Simulation summary

KCuNiF6 [Imma] by r2SCAN+U -> average volume per atom 14.2 Å³/atom
Sr4FeOsO8 [Cmmm, #65] by r2SCAN+U -> average volume per atom 13.8 Å³/atom
MgTeF6 [R-3] by DFT (r2SCAN) -> average volume per atom 14.3 Å³/atom
Mg2HfZr [P4mm, #99] by DFT (r2SCAN) -> average volume per atom 22.8 Å³/atom